formula  method  remark  result
isolated W adatom on Cu(111) under 1.5% biaxial tensile strain  r2SCAN+rVV10  not checked against measurements  adatom migration barrier for hopping in the most favourable direction 0.021 eV
single adsorbed nickel atom on a pseudomorphic nickel double layer supported on Ru(0001)  RPBE  not checked against measurements; it's partly embedded in the top layer; the added element's arrangement is assumed  adatom migration barrier for hopping in the most favourable direction 0.354 eV; surface exchange barrier 0.139 eV